Simulation summary

| Compound | Case | Method | Remark | Result |
|---|---|---|---|---|
| O-adsorbed RuAl(110) (θ = 8.0 O/nm², initially adsorbate-free surface) | 1.00 nm² cell | r2SCAN+rVV10 | a rebuilt layer, which a real surface needn't reach; from a provisional projection; r2SCAN+rVV10's magnetism here may be an artefact | mean O-Al ICOHP (added O bonded to 2 Al and 1 Ru) -6.76 eV; mean O-Al bond order ICOBI (added O bonded to 2 Al and 1 Ru) 0.65; mean O-Ru ICOHP (added O bonded to 2 Al and 1 Ru) -1.92 eV; mean O-Ru bond order ICOBI (added O bonded to 2 Al and 1 Ru) 0.30 |
| Al(110) + 13.3 O/nm² (adsorbed on the bare surface) | 0.90 nm² cell | r2SCAN+rVV10 | a rebuilt layer, which a real surface needn't reach; from a provisional projection | average O-Al ICOHP for added O bonded to 3 Al (at least one of them more than 0.6 Å above the O) -5.39 eV; average O-Al bond order (ICOBI) for added O bonded to 3 Al (at least one of them more than 0.6 Å above the O) 0.51 |